DFT results

TiPd2Cu (P4/mmm) (double counting: fixed, bands: pbesol, kelvin: 600) was studied in PBEsol+DMFT at 600 K with a fixed double counting, where its percentage of magnetic-ion-derived states at the poorer edge of the DMFT gap E_g, reported as 0 if E_g is zero or set by a wide band equals 0.00 %.
Within DD-r2SCANH with spin-orbit coupling, Ca2SnS4 (I-42d, no. 122) is found to have a bandgap difference (lowest direct − fundamental, DD-r2SCANH) of 0.00 eV.
Within r2SCAN+U+rVV10, NiZrF7 (P21) is found to have a calculated energy band gap of 1.5 eV.
Sc2Sn3N4 (P3m1) was studied in r2SCAN+rVV10, where its E_form equals -0.9 eV/atom.
Within DFT-r2SCAN, AcPtPb (P6_3/mmc, no. 194) is found to have an E_form of -0.9 eV/atom.
Within r2SCAN+rVV10, CuInTe2 (Pmc2_1, no. 26) is found to have a magnetic moment of 0.0 μB/atom.
Ge2NbO6 (P-1) was studied in DFT-r2SCAN, where its calculated energy band gap equals 0.9 eV.
ScReMn2Fe6Ge2 (P3m1) was studied in r2SCAN with spin-orbit coupling in second variation, where its orbital magnetic moment of the most magnetic atom (r2SCAN) equals 0.020 μB.